First-principles data

compound, space group, system, theory, remark, DOS near E_F (about ±0.4 eV) [states/eV per atom]
Ag2CuAl, P4/mmm, -, r²SCAN, -, 0.268
TaNbW2S4Se4, Pm, 1 + 1 superlattice, rev-vdW-DF2, -, 0.432
TaAg, P4/nmm, -, PBE, -, 0.796
fcc Ag, -, -, WC, doubtful, 0.261
Hf2S2TeSe, P3m1, -, r²SCAN, -, 0.136
Ti2Nb2Si3Pd, Pmmm, -, PBEsol, -, 0.657
CoNiGe4, R-3m, -, PBEsol, -, 0.365
hcp Sc, -, -, r²SCAN, -, 1.663
Hf2Mo2CN3, P3m1, -, r²SCAN, doubtful, 0.601
ordered Ba1.5Sr0.5Sb, Immm, -, r²SCAN, -, 0.452
BaCaNb2O6, Amm2, -, r²SCAN, doubtful, 0.251
CoNiSi2Ge2, P4/mmm, "m/n superlattice, m = 2, n = 2", PBE, -, 0.276